Calculated properties

With an optimally tuned hybrid (PBE-based), we obtain for Pb2ZrTiO6 (I4mm) an optimally tuned short-range exact-exchange fraction of 19.5 % and a spread of the Wannier function used for tuning of 1.87 Å².